{"compound": "bare Cu(111) against SiOCH (modelled by methylated amorphous SiO2 with 2.8 Si-CH3 and 1.4 OH per nm²)", "system": "initial uptake of RuO4 after the inhibitor pyridine (100 Pa; a layer with a one-molecule gap in each cell wherever it stays), at 10 Pa precursor", "method": "transition-state theory on r2SCAN+rVV10 (no better than guessing on published processes)", "remark": "this method missed its lab check on sticking probabilities; first steps on ideal surfaces, not a film's selectivity; one patch of a glass that a learned potential made; the slab may have a lower form; this approach missed its lab check on selectivity; uptake on Cu(111) is rough; uptake on SiOCH may be too low", "log10 of the uptake rate on Cu(111) over that on SiOCH (150 °C)": 13.2, "log10 of the uptake rate on Cu(111) over that on SiOCH (250 °C)": 11.5, "log10 of the uptake rate on Cu(111) over that on SiOCH (350 °C)": 10.2}